Computed values

At the r2SCAN+rVV10 level, KAuPSeS2 [No. 12] shows a mean Bader atomic volume of potassium of 21.1 Å^3, a mean Bader atomic volume of gold of 26.7 Å^3, a mean Bader atomic volume of phosphorus of 12.5 Å^3, a mean Bader atomic volume of selenium of 34.0 Å^3 and a mean Bader atomic volume of sulfur of 26.6 Å^3.
At the r2SCAN with spin–orbit coupling level, Y4Se5S [C2/m] shows a r²SCAN energy gap with spin-orbit interaction of 0.44 eV.
According to r²SCAN, Sr6ZnNb2O12 [No. 12] has an effective hole mass parallel to b of 2.5 mₑ, a hole mass mh at 21 degrees from [10−1] of 2.8 mₑ and a hole mass mh at 27 degrees from [101] of 5.0 mₑ.
According to r²SCAN, La2Pt3ZnAl4 [No. 115] has a ρλ figure of merit along the worst transport axis of 32.3 ×10⁻¹⁶ Ω m².
At the r²SCAN level, NaTl2AsO4 [P21/m] shows an As–O nearest-neighbor distance of 1.69 Å, a Na–O nearest-neighbor distance of 2.27 Å and a Tl–O nearest-neighbor distance of 2.56 Å.
According to r²SCAN, SrZn2Ge2 [P4/nmm] has a reflectivity at 450 nm of 56 %, a reflectivity at 550 nm of 48 %, a reflectivity at 633 nm of 44 % and a reflectivity at 650 nm of 43 %.
According to r2SCAN+U, BaCu2Si2O7 [No. 62] has a calculated Eg (direct) of 2.56 eV.
At the HSE level, LiCdSI [R3m] shows a calculated band gap of 2.77 eV.
At the r2SCAN+U level, CoPO4 [P21/c] shows a mean Bader charge on cobalt atoms of 1.80 e, a mean Bader charge on phosphorus atoms of 3.89 e and a mean Bader charge on oxygen atoms of -1.42 e.
According to r²SCAN, La2AgIrO6 [No. 148] has a net magnetization of 0.00 μB/atom.
At the r²SCAN level, LaRuAl3 [No. 194] shows a B0 of 92 GPa.
At the r²SCAN level, Mg3Si2 [No. 127] shows an Im ε_inter at ħω = 3 eV of 23 and an Im ε_inter at ħω = 5 eV of 5.5.
At the r²SCAN level, CoNi2Pd [No. 160] shows a reflectivity at 450 nm of 69 %, a reflectivity at 550 nm of 71 %, a reflectivity at 633 nm of 72 % and a reflectivity at 650 nm of 72 %.
At the r²SCAN level, TaNi5 [No. 216] shows a cell volume per atom of 11.6 Å3/atom.
At the r²SCAN level, AgSeO4 [P-1] shows a stiffness coefficient c24 of -12.7 GPa, a stiffness coefficient c25 of -8.1 GPa, a stiffness coefficient c26 of 12.1 GPa, a stiffness coefficient c34 of -22.8 GPa, a stiffness coefficient c35 of -3.6 GPa and a stiffness coefficient c36 of 8.5 GPa.
According to r²SCAN, Ba3Ir2Sn4 [No. 12] has a plasma frequency of 2.42 eV, a Fermi velocity vF (rms) of 3.48 ×10⁵ m/s, a bulk resistivity × electron mean free path of 32.3 ×10⁻¹⁶ Ω m², a minimum plasma frequency of 1.72 eV, a maximum Drude plasma frequency of 2.90 eV and a resistivity scaling figure of merit ρλ for the best axis of 22.3 ×10⁻¹⁶ Ω m².